Simulation summary

When the (010) surface plane of potassium sodium chloride KNa₂Cl₃ (#71) (11.8 Å thick layer) is calculated with WC, the electron affinity is 0.97 eV. When the (112̄0) surface plane of cesium oxide Cs₂O (#166) (10.7 Å thick layer) is calculated with LDA, the electron affinity is 1.92 eV. As measured, Cs2O (R-3m) has an electron affinity of 0.6 eV (n-type). When an isolated sheet of P1 S3 Sn1 (#148) (layer count 2) is calculated with PBE0@PBE, the electron affinity is 3.54 eV. We ran SCAN on the (100) surface plane of copper indium aluminum oxide Cu₃In₂AlO₆ (#12) (14.1 Å thick layer) and found that its electron affinity is 5.52 eV.